First-principles data

Fe$_{2}$PtMnNi$_{4}$ in No. 123 by GGA-PBEsol → E$_{form}$ -0.05 eV per atom
Sc$_{3}$PtAu$_{2}$ in No. 123 by MACE-MPA-0 (machine-learned potential) → E$_{form}$ -0.94 eV per atom
Ga$_{6}$P$_{3}$AsSb$_{2}$ in No. 156 by HSE → E$_{form}$ -0.35 eV per atom
VMoP$_{2}$ in No. 164 by PET-MAD-S 1.6 (machine-learned potential) → E$_{form}$ -0.80 eV per atom
WNi$_{3}$ in No. 194 by HSE (remark: doubtful: it includes the strain energy of another functional's geometry) → E$_{form}$ 0.14 eV per atom
TiCo2PdSi5 in P3m1 by PET-OMat-S (machine-learned potential) → E$_{form}$ -0.46 eV per atom
KLi3S2 in R-3m by r²SCAN → E$_{form}$ -1.39 eV per atom
BeZn$_{4}$Te$_{5}$ in No. 82 by PET-MAD-S 1.6 (machine-learned potential) → E$_{form}$ -0.57 eV per atom
SrZn4Ge3 in P4/mmm by MS-PBEl → E$_{form}$ -0.20 eV per atom
Hf$_{2}$GeSiO$_{8}$ in No. 10 by GGA-PBEsol → E$_{form}$ -2.85 eV per atom
Ta$_{12}$Os$_{3}$Ru in No. 139 by r²SCAN → E$_{form}$ -0.32 eV per atom
Cd$_{5}$MgSTe$_{5}$ in No. 25 by r²SCAN → E$_{form}$ -0.67 eV per atom